Simulation summary

1. amorphous SiO₂ surface bearing 4.1 OH groups per nm², tetrakis(ethylmethylamido)hafnium adsorbed on a full inhibitor layer of bis(dimethylamino)dimethylsilane (bound by SiMe2(NMe2)2 + H* → SiC4H12N* + C2H7N; 2.1 per nm²), less one molecule per cell,, supercell area 1.45 nm², p_gas = 10 Pa: transition-state theory on optB88-vdW//r2SCAN+rVV10 (remark: not checked against measurements; one patch of a glass that a learned potential made; the reference layer relaxed to a lower form; the slab has a lower form; with estimated vibrations) common logarithm of the fraction of sites occupied by the intact molecule at equilibrium at 250 °C, disregarding reactions -5.0